DFT results

H-occupied O vacancy in amorphous Ga-Zn oxide with Ga:Zn = 1:1, mean over sites
functional: HSE06 (relaxed in HSE06)
remark: a learned potential made the glass; not checked against measurements; the RPA puts such levels lower in energy; some of its traps are shallow in r2SCAN, and may ionise in a larger cell
transition level below conduction band (+1/-1): -0.13 eV
transition level below conduction band (+1/-1, after any downhill hop at each charge): -0.18 eV

hydroxylated α-cristobalite SiO2(101) (single silanols, 4.9 OH/nm²), Hf atom (in C13H17HfO4; bonded to O and 6 C, and to 2 O of the surface) of the adsorbed product of the step O-Hf(MeCp)2(OMe)* + O3 → O-Hf(MeCp)(OMe)(MeCpO3)* (earlier: Hf(MeCp)2Me(OMe) binds at O-H and loses Me as CH4), coverage 0.61 per nm²
functional: HSE06 ΔSCF on r²SCAN+rVV10 geometries
remark: not checked against measurements; the product may have lower forms; less sure for a transition metal in a compound
core-level Hf 4f7/2 binding-energy shift (relative to Hf bonded to O and 11 C in gaseous Hf(MeCp)2Me(OMe)): 1.17 eV

anatase TiO2:In (2 In replacing Ti, 1 O vacancy, 24-formula-unit cell), lowest arrangement found, stress-free, space group Pmm2, the ideal anatase cell's axes a ≤ b
functional: PBEsol
remark: the same calculation in PBEsol on the r2SCAN+rVV10 structure missed its lab check
optical permittivity along a: 6.52
optical permittivity along b: 6.19
optical permittivity along c: 5.95

water-induced Si–Br bond scission in the SiH2(SiH3)–Br cluster model of post-halogen-etch Si in aqueous media, 3 further explicit waters, in pure water, associative path
functional: ωB97M-V/C-PCM//B3LYP-D4
remark: this method missed its lab check; rough, as its top isn't a saddle
Gibbs energy barrier at 25 °C (largest rise from the reactants or any minimum reached first): 28.2 kJ/mol
log10 of the Eyring rate per bond in s⁻¹ (25 °C, in pure water): 7.9

4H-silicon carbide, Ni_i defect, 4H polytype, charge +2, spin 1, about C3v symmetry, nucleus: C with 4 Si at 1.91 to 1.95 Å and 1 Ni at 2.26 Å, 2.26 Å from the atom with the most spin, mean of 3 alike
functional: DD-PBE0 on HSE06 geometries
isotropic ¹³C hyperfine coupling a: 20.8 MHz
axial ¹³C hyperfine coupling b (A∥ = a + 2b): 5.66 MHz
net spin on the atom (in its Voronoi cell): 0.091 electrons

(0001)-oriented α-Al2O3 with its surface hydroxylated to 15.3 bridging OH per nm², O atom (in CH4AlO; bonded to H and Al; accepting an H bond from O) of the adsorbed product of the step O-AlMe2* + H2O → O-AlMe(OH)* + CH4 (earlier: AlMe3 monomer binds at O-H and loses Me as CH4), coverage 0.73 per nm²
functional: r²SCAN ΔSCF on r²SCAN+rVV10 geometries
remark: not checked against measurements; the product may have lower forms
core-level O 1s binding-energy shift (relative to O bonded to 2 H in gaseous H2O): -4.64 eV
initial-state part of the O 1s shift (relative to O bonded to 2 H in gaseous H2O): -2.36 eV
final-state (screening) part of the O 1s shift (relative to O bonded to 2 H in gaseous H2O): -2.28 eV

borophosphosilicate glass with a 3:2:14 molar ratio of boron to phosphorus to silicon (model composition Si28B6P4O75), reaction P=O + H2O → P(OH)-OH of one molecule with one P=O bond, at one 1.45 Å bond picked for a low transition state, with the attacked P bonded to 4 O, and the double bond's O to 1 P
functional: transition-state theory on r²SCAN+rVV10
remark: not checked against measurements; the glass is a bond-switching model; other bonds change too; may be several orders of magnitude too high; the highest of 2 saddles; rough, as the saddle's unstable mode wasn't resolved; a higher saddle may lie on the way; no tunnelling or back reaction
log10 of the rate per bond in s⁻¹ (in equilibrium with the gas at 1 bar, 25 °C): -7.4

Al(C2H5)3I dissociation into Al(C2H5)2I and C2H5 on the Al-terminated (110) surface of γ-TiAl
functional: rev-vdW-DF2
remark: this method puts whole depositions too far uphill
reaction energy (each species adsorbed separately): -0.39 eV

amorphous HfO2 with 6.7 OH per nm², reaction O-H* + HfCl4 → O-HfCl3* + HCl (first ligand exchange), 1.19 nm² cell
functional: r²SCAN+rVV10
remark: one patch of a glass that a learned potential made
zero-point correction to the activation barrier (from the adsorbed state): -0.06 eV
zero-point correction to the transition-state energy (relative to the separated reactants): -0.02 eV
zero-point correction to the adsorption energy before reaction: 0.04 eV
zero-point correction to the reaction energy (from the separated reactants to the separated products): -0.09 eV

bare hexagonal La2O3(0001) surface, Hf atom (in Cl3Hf; bonded to 3 Cl, and to 2 O of the surface) of the adsorbed product of the step HfCl4 → HfCl3* + Cl*, coverage 0.83 per nm²
functional: r²SCAN ΔSCF on r²SCAN+rVV10 geometries
remark: not checked against measurements; the product may have lower forms; less sure for a transition metal in a compound
initial-state part of the Hf 4f7/2 shift (relative to Hf bonded to 4 Cl in gaseous HfCl4): -2.35 eV

S-substitutional W in freestanding ML 2H-MoS2
functional: r²SCAN+rVV10
most stable charge with Fermi level in mid gap: 0.00 e

gallium(III) nitride, O_N–V_Ga complex, charge 0, spin 1, about Cs symmetry, nucleus: N with 3 Ga at 1.87 to 1.88 Å, 3.44 Å from the atom with the most spin
functional: DD-PBE0 on HSE06 geometries
remark: the ground state is unsure
isotropic ¹⁴N hyperfine coupling a: 9.64 MHz
axial ¹⁴N hyperfine coupling b (A∥ = a + 2b): 3.89 MHz
quadrupole coupling eQVzz/h of ¹⁴N: -0.91 MHz
net spin on the atom (in its Voronoi cell): 0.162 electrons

a-InZnO (In:Zn = 1:1), Zn atom (with a share of the trapped electrons; neighbours O at 1.93, 1.94 and 2.04 Å; nearest metal In at 2.82 Å; 1.92 Å from the defect) at an O vacancy (charge 0; the missing O was bonded to 3 In and 1 Zn; nearest metals Zn at 1.9 Å, In at 2.1 Å, In at 2.2 Å, In at 2.7 Å and Zn at 3.3 Å)
functional: r²SCAN
remark: not checked against measurements; a learned potential made the glass; the structure isn't a minimum in HSE06; it may ionize in a larger cell; with the core hole its sign may differ
initial-state Zn 1s binding-energy shift (relative to its element's mean in the defect-free film): 0.89 eV
initial-state Zn 1s binding-energy shift (relative to the same atom without the defect): 0.94 eV

polar orthorhombic (Pca21) ZrO2 with La on 3.12% of the cation sites and F on 1.56% of the anion sites, stress-free, one quasi-random Zr31LaO63F cell, uniform polarization reversal through the tetragonal structure
functional: r²SCAN+rVV10
remark: this method missed its lab check; real films switch at far lower fields
intrinsic coercive field from the path's steepest slope (forward): 9.8 MV/cm
intrinsic coercive field from the path's steepest slope (backward): 10.0 MV/cm

(2×1)-reconstructed Si(100) surface with each dimer atom capped by one H, O atom (in C11H21O2; bonded to C, and to Si of the surface; accepting an H bond from O) of reacted 2,2,6,6-tetramethyl-3,5-heptanedione (enol) (turned into C11H21O2 (with H from the slab, on Si)), coverage 0.42 per nm²
functional: r²SCAN+rVV10
remark: other products may be lower
bond length O-C: 1.45 Å
bond length O-Si (to the surface): 1.66 Å
hydrogen-bond length from H to its acceptor (accepted from O): 1.82 Å
height above the adsorbate-free surface's top heavy atom: 1.5 Å

Pca2₁ ZrO2 with 6.25% Gd on cation sites, compensated by vacancies on 1.56% of O sites, stress-free, one quasi-random Zr30Gd2O63 cell
functional: PBEsol
remark: not checked against measurements
lattice constant a: 5.262 Å
lattice constant b: 5.077 Å
lattice constant c: 5.111 Å

otherwise H-covered Ge(001)-2×1, reaction PH3(g) → PH2* + H* (dissociative adsorption) at the two atoms of one dimer (bare Ge and bare Ge), 2.56 nm² cell
functional: r²SCAN+rVV10
zero-point correction to the activation barrier (from the adsorbed state): -0.11 eV
zero-point correction to the transition-state energy (relative to the separated reactants): -0.02 eV
zero-point correction to the adsorption energy before reaction: 0.08 eV
zero-point correction to the reaction energy (from the separated reactants to the product): 0.04 eV

amorphous mixed oxide of indium, gallium and zinc in the atomic proportions 4:1:1, Zn atom (bonded to 4 O; 3.59 Å from the defect) at an O vacancy holding one H (charge -1; as H on metal; the missing O was bonded to 4 In; nearest metals Ga at 1.7 Å, In at 1.7 Å, In at 1.8 Å, In at 3.2 Å and Zn at 3.6 Å)
functional: HSE06 on r²SCAN geometries
remark: such values missed their lab check; a learned potential made the glass; it may ionize in a larger cell; metals trap two of the electrons, and in HSE06 such forms are almost never as stable as charge +1
quadrupole coupling C_Q of ⁶⁷Zn: -37.5 MHz

Cl on S's site with added H near the interface of amorphous HfO2 on monolayer MoS2, 1.3 Å into the monolayer MoS2 from interface 1
functional: TASK
remark: one site in one model; shallow levels aren't counted
stable charge with the Fermi level at the VBM of monolayer MoS2: 2 e
stable charge with the Fermi level at the CBM of monolayer MoS2: 1 e

Ti-site co-substituted BaTiO3 perovskite (1 Ga + 1 Nb, 8-f.u. cell), lowest arrangement found, stress-free, space group Cm
functional: r²SCAN+rVV10
remark: not checked against measurements
mean bond length of Ga: 2.043 Å
shortest bond of Ga: 2.031 Å
effective coordination number of Ga: 6
largest displacement of Ga from its ideal site: 0.05 Å
largest displacement of O from its ideal site: 0.06 Å

Ru(0001) with 4.0×10¹⁴ cm⁻² Cl adsorbed on the terrace, etch step *RuCl2 + *Cl → RuCl3(g) (the Ru is an adatom, and takes Cl from the terrace), 1.01 nm² cell
functional: rev-vdW-DF2//r²SCAN+rVV10
remark: not checked against measurements; a structure isn't fully relaxed; other bonds change too; the open-shell product is less sure
desorption energy of the gaseous product (from its lowest adsorbed form found): 4.87 eV

monoclinic ZrO2 (P21/c), Ag migration by the interstitial mechanism, path: the lowest for long-range travel, charge +1
functional: PBEsol
remark: not checked against measurements
migration barrier: 2.28 eV

amorphous InGaZnO4 of low density (4.75 g/cm³), O atom (bonded to 2 In and 1 Ga; 3.83 Å from the defect) at interstitial H (charge +1; as a hydroxyl; nearest metals Ga at 2.4 Å, Zn at 2.6 Å, Ga at 3.2 Å, In at 3.2 Å and Ga at 3.4 Å)
functional: LAK on r²SCAN geometries
remark: such values missed their lab check; a learned potential made the glass; includes a lasting rearrangement of the glass
quadrupole coupling C_Q of ¹⁷O: 3.51 MHz

Sc/F co-substituted rutile TiO2 (2 Ti-site Sc and 2 O-site F per 8 f.u.), lowest arrangement found, stress-free, space group P1, the ideal rutile cell's axes a ≤ b
functional: r²SCAN+rVV10
remark: not checked against measurements
lattice constant a: 4.639 Å
lattice constant b: 4.642 Å
lattice constant c: 3.027 Å
volume per formula unit: 32.60 Å³
largest deviation of a cell angle from 90°: 0.3 degrees